Calculations on Cu4InGa3O8 [P-3m1] (+2% biaxial strain in the (10-10) plane) with DFT-PBEsol yield an average volume per atom of 11.9 Å^3/atom. With DFT-PBE, we obtain for ordered In0.5Ga0.5P [P3m1] (at 6 GPa) an average volume per atom of 21.9 Å^3/atom. With DFT-PBE, we obtain for AsFeRe [P-62m] an average volume per atom of 13.2 Å^3/atom. With MACE-MPA-0 (machine-learned potential), we obtain for Ba2O6SnTi [Fm-3m] (+1% uniaxial strain along [001]) an average volume per atom of 13.8 Å^3/atom.